Calculated properties

CoCp2 adsorbed on bare Al(111), molecular adsorption, coverage 0.91 nm⁻²
functional: r2SCAN+rVV10
shortest nonbonded distance from adsorbate C to surface Al: 3.20 Å
largest change in Co-C bond length on adsorption: -0.036 Å
largest change in C-C bond length on adsorption: 0.011 Å